Calculated properties

Compound & Space group & Case & Theory & Remark & Result \\
\hline
diffusion of the pair of substitutional Cu and a vacancy on Ta sites along the (0001) twin boundary in WC-type TaN & - & - & RPBE & not checked against measurements; not relaxed in its magnetic state & segregation energy relative to the same defect in bulk TaN (negative = favourable) -1.35 eV \\
a-InGaZnO (In:Ga:Zn = 4:1:1) & - & O atom (of a hydroxyl; neighbours Zn at 2.07 Å (which has 5 O), In at 2.25 Å (6 O), In at 2.31 Å (6 O); H at 0.969 Å; 0.97 Å from the defect) at interstitial H (charge -1; as a hydroxyl; nearest metals Zn at 2.4 Å, In at 2.5 Å, Zn at 2.7 Å, In at 2.8 Å and In at 3.0 Å) & LAK ΔSCF on r2SCAN geometries & a learned potential made the glass; it may ionize in a larger cell; metals trap two of the electrons, and in HSE06 such forms are almost never as stable as charge +1; without the cell's charged background, about 0.2 eV higher per unit of positive charge & EB(O 1s) − ⟨EB(O 1s, defect-free film)⟩ 1.31 eV \\
N transport along the symmetric Σ13 (431)[-111] tilt grain boundary in bcc Mo & - & - & DFT-r2SCAN & this method missed its lab check & [-111] diffusion activation energy, migration plus any defect formation 0.90 eV; [2-57] diffusion activation energy, migration plus any defect formation 1.25 eV; change in diffusion activation energy from bulk to boundary (direction of lowest activation energy) 0.11 eV; Qgb,min − Q_bulk + E_seg -1.55 eV \\
amorphous In-Ga-O with In:Ga = 2:1 & - & O atom (bonded to 4 In; 2.90 Å from the defect) at an O vacancy (charge +2; the missing O was bonded to 3 In; nearest metals In at 1.8 Å, In at 2.1 Å, In at 2.5 Å, In at 3.3 Å and Ga at 3.3 Å) & DFT-r2SCAN & such values missed their lab check; a learned potential made the glass; includes a lasting rearrangement of the glass; the sign means little, as η is near 1 & C_Q(¹⁷O) 1.48 MHz; EFG tensor asymmetry 0.93 \\
beta-Ga2O3 & C2/m & S on O's site next to a vacancy of O, on the O site with 3 Ga neighbours at a mean 1.91 Å and the O site with 3 Ga neighbours at a mean 1.91 Å, net spin 1 μB at charge +1 and 0 μB at charge 0, in a metastable form at charge 0 & DD-r2SCAN + one-dimensional multiphonon theory with HSE06 coupling & one charge is never the lowest (negative U); one vibration describes it poorly; the host also self-traps holes; such values missed their lab check badly, and real capture can be far faster & hole capture cross section by direct multiphonon emission at room temperature for the defect in charge state 0 1.2e-23 cm² \\
amorphous Ga-Zn-O with Ga:Zn = 1:1 & - & Ga atom (bonded to 4 O; 3.61 Å from the defect) at an O vacancy (charge +2; the missing O was bonded to 2 Ga and 1 Zn; nearest metals Ga at 2.0 Å, Ga at 2.1 Å, Zn at 2.5 Å, Ga at 3.3 Å and Ga at 3.4 Å) & LAK on r2SCAN geometries & such values missed their lab check; a learned potential made the glass & gallium-71 quadrupolar coupling C_Q 22.4 MHz \\
the aqueous cleavage of the Ti-N bond of Ti(NH2)3-NHTi(NH2)3 (a cluster model of a nitrogen-rich nitride of Ti) by HF with H3O⁺ & - & 3 further explicit waters, etchant at 1 mol/L, its parts already together, a path on which the metal first binds the new group & PBE0-D3(BJ)/SMD//B3LYP-D4 & this method missed its lab check; the change with temperature is unreliable; the metal has fewer neighbors than in many solids, so may react far more easily than its film; the metal may hold too few waters; ωB97M-V's barriers on metals are below measured ones; forms with a further bridge, which can be much lower, were left out & log10 k (Eyring, per bond, k in s⁻¹, 80 °C, 1 M preassociated etchant) 6.1 \\
clean GaSb(110) & - & reaction NH2N(CH3)2(g) → NH2* + N(CH3)2* (dissociative adsorption; NH2 goes to the Sb atom and N(CH3)2 to the Ga atom) at two bonded surface atoms (bare Ga and bare Sb), 1.58 nm² cell & r2SCAN+rVV10 & - & new N-Sb bond length in the product 2.24 Å; new N-Ga bond length in the product 1.92 Å \\
TiSi & Pnma & Ca migration by the vacancy mechanism, on Si's site, paired with a vacancy of Si, axes b < c < a & optB86b-vdW on r2SCAN geometries & not checked against measurements; activation energies built on it missed their lab check & energy barrier for migration parallel to [010] 2.88 eV; upper-bound migration barrier for diffusion in the (100) plane 3.70 eV; upper bound on the migration barrier for three-dimensional diffusion 4.47 eV; E_saddle,max (solute hops) − E_min (solute–vacancy pair) 2.88 eV \\
(0001) face of bare ruthenium & - & ordered monolayer of the phosphonic acid C12H27O3P (R-PO(OH)2 → RPO3H* + ½ H2, R = dodecyl), 3.97 molecules/nm², 1 per cell & rev-vdW-DF2 & - & number of gauche defects in the tails 0 per cell; average number of bonds between adsorbate and surface, Nb 3 per molecule; bond length ⟨r(O_mol–Ru_surf)⟩ 2.26 Å \\
monoclinic hafnium oxide & - & niobium dopant on a hafnium site, most favourable atomic arrangement for each defect charge & DFT-HSE06 & the supercell may bias an open shell's anisotropy; not checked against measurements & minimum eigenvalue of the elastic dipole tensor P(q = -1), electron chemical potential at the VBM (positive for a defect that expands the host) -0.8 eV; elastic dipole P_mid (intermediate eigenvalue, positive for outward expansion of the crystal), charge -1, EF = VBM 0.9 eV; largest principal value of the elastic dipole tensor in charge state -1 with the Fermi level at the VBM (positive for lattice expansion) 5.6 eV \\
monoclinic (P21/c) HfO2 with Mg on 6.25% of the cation sites and Mo on 6.25% of the cation sites & - & stress-free, one quasi-random Hf28Mg2Mo2O64 cell & r2SCAN+rVV10 & not checked against measurements & ⟨ε∞⟩ 4.81 \\
bixbyite (Ia-3) In2O3 with a hydroxylated (111) face carrying bridging OH at an areal density of 3.4 nm⁻² & - & F atom (in F5W; bonded to W; F-W 1.84 Å; one of 2 alike) of the adsorbed product of the step O-H* + WF6 → O-WF5* + HF, adsorption density 0.56 nm⁻² & PBEsol ΔSCF on r2SCAN+rVV10 geometries & not checked against measurements; the product may have lower forms; less sure, as electrons probably drifted into a level that the hole pulls down & F 1s core-electron binding energy shift (ΔCEBE) relative to F bound to W in an isolated WF6 molecule -2.73 eV \\
NbCl5* → NbCl4* + Cl* on NbSi2(10-12), Si-terminated, 3.3 N(CH3)2 nm⁻² precoverage & - & cell cross-section 1.53 nm^2 & optB88-vdW//rev-vdW-DF2 & the same calculation in rev-vdW-DF2 missed its lab check on clean surfaces' barriers; the layer rearranges into a higher form than its reference, and a lower one may exist; the saddle has no imaginary mode on a rigid slab; the surface itself rearranges; the search may have missed a lower arrangement of the layer & activation energy from the adsorbed reactant 0.13 eV \\
bare amorphous InGaZnO4 & - & band of the Al-O stretch of O bonded to Al and Ga (mixed with the Ga-O stretch of O bonded to Al and Ga; one mode per cell) at the reacting site after the step AlMe2* → AlMe* + Me* (earlier: AlMe3 monomer dissociates at its bond to Me), supercell cross-section 1.2 nm² & r2SCAN+rVV10 & not checked against measurements; one small patch, and a learned potential made the glass; the product may have lower forms & absolute IR intensity A per cell (E-field perpendicular to the surface) 8.1 km/mol \\
aluminum nitride & - & carbon dopant on a nitrogen site complexed with a titanium dopant on an aluminum site, charge +1, spin 1/2, about C3v symmetry, nucleus: Al with 3 N at 1.87 to 1.89 Å and 1 C at 1.98 Å, 1.98 Å from the atom with the most spin, mean of 3 alike & DD-PBE0 on HSE06 geometries & - & ²⁷Al CQ 3.67 MHz; net spin within the atom's Voronoi cell 0.007 electrons \\